Nb-Rh-Pd compound Nb6RhPd (space group Pm-3, cubic)
functional: r²SCAN+rVV10
ρ: 9.34 g/cc
decomposition energy ΔEd (compound minus competing phases): 13 meV per atom
cohesive energy Ec: 6.60 eV atom⁻¹
density of states at the Fermi energy: 0.82 per eV per atom

Ra2AcTaO6 (space group R-3)
functional: r2SCAN meta-GGA
ρ: 9.14 g/cc
decomposition energy ΔEd (compound minus competing phases): -16 meV per atom
cohesive energy Ec: 6.41 eV atom⁻¹

Zr2AlN (zirconium aluminum nitride) (space group P6_3/mmc, hexagonal)
functional: r2SCAN meta-GGA
ρ: 5.66 g/cc
decomposition energy ΔEd (compound minus competing phases): 51 meV per atom
cohesive energy Ec: 6.14 eV atom⁻¹
density of states at the Fermi energy: 0.37 per eV per atom

Hf-Ir compound Hf3Ir (space group I-42m, tetragonal)
functional: r2SCAN meta-GGA
ρ: 15.03 g/cc
decomposition energy ΔEd (compound minus competing phases): 28 meV per atom
cohesive energy Ec: 7.13 eV atom⁻¹
density of states at the Fermi energy: 0.95 per eV per atom

BePH (space group P4/nmm, tetragonal)
functional: r2SCAN meta-GGA
ρ: 1.69 g/cc
decomposition energy ΔEd (compound minus competing phases): 67 meV per atom
cohesive energy Ec: 3.35 eV atom⁻¹

TlBi3O4I2 (space group Amm2)
functional: r2SCAN meta-GGA
ρ: 8.18 g/cc
decomposition energy ΔEd (compound minus competing phases): 34 meV per atom
cohesive energy Ec: 3.39 eV atom⁻¹

Li17Nb3Rh2Te8 (space group P4/nmm)
functional: DFT (PBEsol)
ρ: 4.32 g/cc
density of states at the Fermi energy: 0.20 per eV per atom

Na4BeAs2 (sodium beryllium arsenide) (space group R-3m, rhombohedral)
functional: r2SCAN meta-GGA
ρ: 2.38 g/cc
decomposition energy ΔEd (compound minus competing phases): 15 meV per atom
cohesive energy Ec: 2.51 eV atom⁻¹